First-principles data

At the DFT-r2SCAN level, Ba1 Nb2 O6 (Pmma, No. 51) ((010) plane strained biaxially by +1.6%) shows a lattice parameter a of 10.67 angstrom, a cell parameter along the b axis of 3.909 angstrom, a cell length c of 6.258 angstrom, a density of 5.330 g/cc, a mean nearest-neighbor separation of 2.067 angstrom and a shortest Ba–neighbor distance in the first coordination shell of 2.821 angstrom. When unstrained Ba1 Nb2 O6 (phase not stated) is measured, the density is 5.44 g/cm³.

According to DFT-r2SCAN, a sheet of Hf4ZrSe10 (+0.75% biaxial strain in its plane) has an electron affinity of 4.94 eV.

At the MS0 level, Ca1 K2 Se2 (P3̄m1, No. 164) ((101̄0) plane strained biaxially by -0.8%) (remark: doubtful) shows a harmonic mean of the directional hole effective masses of 2.627 m₀.

According to SevenNet-l3i5 (machine-learned potential), Cd1 Ni6 Ta1 (P4/mmm, No. 123) ((001) plane strained biaxially by -3%) has a strain energy of 18.60 meV atom⁻¹ and a mean biaxial stress (tension positive) of -8.376 GPa.

According to DFT-r2SCAN, In1 Nb6 Sn1 (Pm3̄, No. 200) has an atomic volume of 18.7 A^3/atom.

According to AM05, Sr4Ga6O12S (I-43m) has an atomic volume of 18.8 A^3/atom.

At the DFT-PBEsol level, Au6 In1 (R3̄, No. 148) shows a minimum optical phonon frequency ω_min at the Γ point (imaginary modes negative) of 19.68 cm⁻¹.

According to DFT-r2SCAN, BiGaTeO6 (P312) has a formation enthalpy of -1.54 eV atom⁻¹.

At the DFT-PBEsol level, O1 V1 Zr3 (Cmcm, No. 63) (FM spin arrangement) shows a formation enthalpy of -1.06 eV atom⁻¹.

According to AK13, Bi4 Pb1 S7 (Cm, No. 8) has a theoretical Eg (direct) of 1.674 eV.

According to r2SCAN+rVV10, Mo2 O8 W1 (P3̄m1, No. 164) ((001) plane strained biaxially by +1%) has an atomic volume of 15.0 A^3/atom.

At the DFT-r2SCAN level, Ga1 In1 S3 (P6₁, No. 169) (at p = 4.5 GPa) (remark: doubtful) shows an electron effective mass m* of 0.68 m₀.